Simulation summary

[HSE06 on r²SCAN geometries] indium zinc oxide (amorphous, 1 In per 1 Zn), O atom (bonded to 2 In and 2 Zn; 3.37 Å from the defect) at an O vacancy (charge +2; the missing O was bonded to 2 In and 1 Zn; nearest metals In at 2.0 Å, In at 2.1 Å, Zn at 2.8 Å, Zn at 3.3 Å and Zn at 3.5 Å) (remark: such values missed their lab check; a learned potential made the glass; the sign means little, as η is near 1): nuclear quadrupole coupling constant C_Q of ¹⁷O = -2.70 MHz
[CCSD(T)//PBE0-D3(BJ)] the gas-phase reaction GaMe2(OiPr) + H2O → GaMe2(OH) + iPrOH (remark: not checked against measurements): enthalpy change of the reaction at 298 K = 5.3 kJ/mol
[RPBE on rescaled r²SCAN geometries] Ru (P63/mmc, #194), cleavage through a sheet of interstitial O in the (0001) plane, 3.95 O atoms/nm² (1 per 4 primitive surface cells), charge-neutral supercell, cleaved between atomic layers 2.13 Å apart (remark: not checked against measurements): change in the work of rigid separation from the pure host value, per oxygen atom = -2.74 eV, peak cohesive stress in unrelaxed cleavage, approximated by the stress at r2SCAN's peak-stress opening = 29.6 GPa, relative change in cohesive strength vs. the pure crystal (estimated at the r2SCAN peak-stress separation) = -15.2 %
[PBEsol on HSE06 geometries] diamond cubic Si (Fd-3m), Au on Si's site next to N on Si's site, charge -1, spin 1/2, about Cs symmetry, nucleus: Si with 4 Si at 2.35 to 2.37 Å, 3.78 Å from the atom with the most spin, mean of 2 alike: atomic spin population (Voronoi partitioning) = 0.042 electrons
[B3LYP-D4/C-PCM with no outer waters] aqueous [TiO(SO4)(H2O)4], distorted octahedral, singlet, ligand bound by 1 sulfuryl O; ligand, in any protonation state: sulfate: maximum harmonic frequency ω_max = 3817 cm⁻¹
[HSE06] In-terminated InP(001) capped with Al2O3, O atom (bonded to 1 Al at 1.82 Å and 2 In at 2.11 to 2.17 Å; 0.8 Å into the amorphous Al2O3 from the interface) in a stack (remark: one small model of the interface): IAO partial charge on O in the ground state = -0.84 e
[transition-state theory on r²SCAN+rVV10 (no better than guessing on published processes)] clean Co(0001) vs. amorphous HfO2 with 6.7 OH/nm², initial uptake of MoO2Cl2 after the inhibitor (dimethylamino)trimethylsilane (100 Pa; a layer with a one-molecule gap in each cell wherever it stays), P_prec = 10 Pa (remark: this method missed its lab check on sticking probabilities; first steps on ideal surfaces, not a film's selectivity; one patch of a glass that a learned potential made; this approach missed its lab check on selectivity; uptake on Co(0001) is rough): decadic logarithm of the uptake rate ratio r(Co(0001))/r(HfO2) at 250 °C = 0.0
[harmonic transition-state theory on RPBE//rev-vdW-DF2] the reaction SiH3I* → SiH3* + I* on Si-terminated PtSi(011) (axes b < a < c): log10 of the backward rate constant in site⁻¹ s⁻¹ at 300 °C and unit coverages = -2.6, log10 of the reaction probability per incident gas molecule at 300 °C = -7.5